Simulation summary

Calculations on MgHfO₃ (magnesium hafnium oxide) in R3̄ with DFT-r2SCAN (remark: doubtful) yield a hole mass (harmonic mean over directions) of 2.145 m_e. Calculations on C8H8N2S2 in C2/c (at 3 GPa) with r²SCAN+rVV10 (remark: doubtful) yield a hole mass (harmonic mean over directions) of 1.694 m_e.